DFT results

InGaZnO₄ (amorphous, quench rate = 3 K/ps), In atom (bonded to 6 O at 2.11 to 2.39 Å), non-defective cell, melt-quench realization 3 by LAK on r²SCAN geometries (remark: such values missed their lab check, which had only other elements; a learned potential made the glass; the sign means little, as η is near 1) → quadrupole coupling C_Q of ¹¹⁵In 200 MHz